First-principles data

| Formula | System | Functional | Remark | Result |
|---|---|---|---|---|
| Cu(100) (clean surface) | reaction [C6H6N]* + Hf(NMe2)4 → NMe2* + [C6H6N]Hf(NMe2)3 (Hf(NMe2)4 = tetrakis(dimethylamido)hafnium) at a full inhibitor layer of aniline (bound by aniline → C6H6N* + ½ H2; 3.9 per nm²), surface cell area 1.01 nm², p = 10 Pa | transition-state theory on optB88-vdW//r²SCAN+rVV10 | not checked against measurements; a surface atom is drawn up, over an unknown barrier; an inhibitor lifts off the surface, over an unknown barrier; an unconfirmed saddle; the separated products may be too high; with estimated vibrations | log10 of the net rate per site in s⁻¹ at 150 °C, for this reaction in the absence of competing ones -26.3; log10 of the net rate per site in s⁻¹ at 250 °C, for this reaction in the absence of competing ones -21.2; log10 of the net rate per site in s⁻¹ at 350 °C, for this reaction in the absence of competing ones -17.4 |
| Ru(10-10) (clean surface) | RuO4 adsorbed, surface cell area 0.92 nm², p = 10 Pa | transition-state theory on rev-vdW-DF2//r²SCAN+rVV10 | this method missed its lab check on desorption; a bond of the adsorbed molecule is much longer than in the gas; its electronic state is in doubt; r2SCAN+rVV10's magnetism here may be an artefact | log10 of the equilibrium fractional coverage by the intact molecule at 250 °C, ignoring reactions 0.0 |
| W(110) (clean surface) | tetrakis(dimethylamido)hafnium adsorbed on a full inhibitor layer of (3-aminopropyl)triethoxysilane (bound by APTES → SiC7H18NO2* + C2H5O*; 1.3 per nm²), less one molecule per cell,, 1.48 nm² supercell | transition-state theory on optB88-vdW//r²SCAN+rVV10 | not checked against measurements; the inhibitors move aside, over an unknown barrier; with estimated vibrations | Arrhenius activation energy for molecular desorption (250 °C) 2.26 eV; log10 of the rate coefficient for molecular desorption in s⁻¹ at 150 °C -3.3; log10 of the rate coefficient for molecular desorption in s⁻¹ at 250 °C 1.9; log10 of the rate coefficient for molecular desorption in s⁻¹ at 350 °C 5.4 |
| bare (100) face of TiN | reaction C2H5S2* → C2H4 + HS* + S* at a full inhibitor layer of 1,2-ethanedithiol (bound by ethanedithiol → C2H5S2* + ½ H2; 3.4 per nm²), 1.78 nm² supercell | r²SCAN+rVV10 | a structure isn't fully relaxed; the reference surface relaxed to a lower form | dTS(S–C) of the bond cleaved in the reaction 2.42 Å; lower bound on the magnitude of the imaginary vibrational frequency at the transition state 471 cm^-1; zero-point vibrational energy correction to the reaction barrier -0.13 eV |
| a-SiO2 slab with 4.1 surface OH per nm² | tris(cyclopentadienyl)lanthanum adsorbed on a full inhibitor layer of (dimethylamino)trimethylsilane (bound by SiMe3(NMe2) + H* → SiC3H9* + C2H7N; 2.8 per nm²), surface cell area 1.45 nm², p = 10 Pa | transition-state theory on r²SCAN+rVV10 | not checked against measurements; one patch of a glass that a learned potential made; the slab has a lower form; with estimated vibrations | log10 of the equilibrium fractional coverage by the intact molecule at 250 °C, ignoring reactions -6.2 |
| amorphous HfO2 with 6.7 OH per nm² | HfCl4 adsorbed on a full inhibitor layer of methanethiol (bound by MeSH + OH* → CH3S* + H2O; 3.3 per nm²), 1.19 nm² cell | rev-vdW-DF2//r²SCAN+rVV10 | not checked against measurements; includes a rearrangement of the surface; one patch of a glass that a learned potential made | adsorption energy for molecular (undissociated) adsorption, negative if favorable -1.26 eV |